Compound & Symmetry & Case & Functional & Remark & Result & observed \\
\hline
SnMoO4 & Pnma, No. 62 & - & DFT-r2SCAN & - & cell volume per atom 19.0 Å³ per atom & - \\
CrSn2O4(PO4)2 & Pbcn, No. 60 & - & r2SCAN+rVV10 & - & magnetic moment per atom 0.00 μB/atom & - \\
Cs4Li4Cu2Ga2Se5S3 & P1, No. 1 & - & DFT-r2SCAN & - & formation energy per atom -1.20 eV/atom & - \\
NaSr5Mn6O18 & Cmc21 & neutral O vacancy, O-rich & DFT-r2SCAN & - & defect formation energy 0.12 eV & - \\
Ba2La8Al2O2N3 & P4/mmm & - & DFT-r2SCAN & - & formation energy per atom -1.25 eV/atom & - \\
Mg3Sc7N9 & Amm2 & interstitial He & DFT-r2SCAN & in a cell of 38 atoms & binding energy of a single interstitial He atom -0.81 eV; relaxation volume of one He interstitial 1.3 Å^3 & - \\
Ti6ON & P-31c, No. 163 & - & DFT-r2SCAN & - & elongation of the Wulff shape 1.13; particle flatness (Wulff model) 1; proportion of the equilibrium particle surface occupied by the dominant facet type 42 %; Wulff-averaged surface energy 2.18 J/m²; 5 nm particle formation energy -1.062 eV/atom; sphericity of the Wulff shape 0.94 & - \\
Cs2WO3 & Immm, No. 71 & - & r2SCAN+rVV10 & - & calculated energy band gap 0.00 eV & - \\
bismuth(III) oxide & Pbcn, No. 60 & - & DFT-HSE06 & - & calculated smallest direct band-gap energy Eg,dir 3.09 eV & Bi2O3 (β, tetragonal, P-421c): band gap = 2.58 eV \\
ZrTi3Si2 & Fmm2, No. 42 & - & DFT-r2SCAN & - & mean formation energy of a set of vacancies 2.88 eV & - \\
SrCaTi2O6 & R3, No. 146 & ion: H, by: interstitial, directions: 3 & r2SCAN (on a learned potential's structures, which DFT didn't relax again where its forces were small, with any size correction from that potential's own relaxations) & here with no correction for the supercell's size & 3D migration barrier of interstitial H 0.39 eV & - \\
V2TeO7 & P213, No. 198 & - & DFT-r2SCAN & - & formation energy per atom -2.01 eV/atom & - \\
NiCoO2 & C2/m, No. 12 & - & DFT-r2SCAN & - & magnetic moment per atom 0.00 μB/atom & - \\
CeY11Co35GaB24 & Amm2, No. 38 & - & DFT-r2SCAN & the magnetic order is undecided & highest magnetic moment on any atom 0.79 Bohr magnetons; saturation magnetization 0.01 T; modulus of the electron spin polarization P(EF) 4 % & - \\
Rh3In3Bi4 & Im-3m, No. 229 & - & r2SCAN+rVV10 & - & mass per unit volume 10.87 g/cm^3; energy above the lowest-energy combination of other phases 136 meV atom⁻¹; cohesive energy per atom 3.74 eV/atom; density of states at the Fermi level 0.64 per eV per atom & - \\
CuC12As4N12F31 & P1, No. 1 & (110) surface plane & r2SCAN+rVV10 & perhaps lowered by a distortion & surface energy per unit area 0.19 J/m² & - \\
TlSrVO5 & C2/c, No. 15 & neutral vacancy on the O sublattice & DFT-r2SCAN & - & vacancy-induced change in total magnetic moment 0.00 Bohr magnetons & - \\
Ti6WO3 & P63/mmc & (0001) surface & DFT-r2SCAN & - & surface energy per unit area 1.35 J/m² & - \\
AgMgGaTe3 & Cm, No. 8 & - & the study of doping limits (r2SCAN+rVV10, against HSE06's band edges) & - & n-type doping limit (E_CBM − EF) 0.33 eV; p-type pinning level E_pin − E_VBM 0.02 eV & - \\
BeSc2S4 & Pnma, No. 62 & - & DFT-r2SCAN & - & formation energy per atom -1.89 eV/atom & - \\
NiPtAl2 & Fm-3m & (111) surface, no spin & r2SCAN+rVV10 & - & surface energy per unit area 1.82 J/m² & - \\
Ti2Co9Al & P4/mmm, No. 123 & (113) surface plane & RPBE & - & energy of hydrogen adsorption with the revised Perdew–Burke–Ernzerhof (RPBE) functional -0.68 eV; energy of nitrogen adsorption with the revised Perdew–Burke–Ernzerhof (RPBE) functional -1.08 eV; RPBE adsorption energy of H relative to that of N 0.40 eV & - \\
Ti4N5 & P-1, No. 2 & (001) surface plane & DFT-r2SCAN & - & surface energy per unit area 1.29 J/m² & - \\
Fe5Sb2Te2 & P42/m & - & DFT-r2SCAN & - & calculated energy band gap 0.00 eV & - \\
Pb2Hf3O8 & C2/m, No. 12 & - & DFT-r2SCAN & - & cell volume per atom 15.9 Å³ per atom & - \\
rubidium dititanate & Pbam, No. 55 & - & DFT-r2SCAN & - & calculated energy band gap 2.64 eV & - \\
TaIr2AlSb2 & I-42d & (213) surface & r2SCAN+rVV10 & - & surface energy per unit area 1.89 J/m² & - \\
Ba7Zr(BO3)6 & R-3 & - & G0W0 from r2SCAN & - & calculated G₀W₀ gap 6.92 eV & - \\
PdBi & P63/mmc & - & DFT-r2SCAN & - & formation energy per atom -0.30 eV/atom & - \\
SrIr2 & Fd-3m, No. 227 & (311) surface plane & DFT-r2SCAN & - & surface energy per unit area 1.43 J/m² & - \\
AgCuI2 & I-42d & - & HSE06+D3 & - & formation energy per atom -0.27 eV/atom & - \\
TlSe-type thallium indium disulfide & - & - & r2SCAN+rVV10 & - & formation energy per atom -0.68 eV/atom & - \\